{"formula": "BeHgGeSe4", "sg": "I-4", "case": "neutral Ge-on-Be antisite, 35-atom cell", "xc": "HSE06", "remark": "doubtful", "calculated widest gap in the density of states around E_F [eV]": 0.884}
{"formula": "BeHg2Te3", "sg": "Cm", "case": "bismuth on the mercury site (Bi(Hg)), 1 in 12", "xc": "r2SCAN", "calculated widest gap in the density of states around E_F [eV]": 0.803, "calculated highest occupied to lowest unoccupied eigenvalue gap [eV]": 0.000}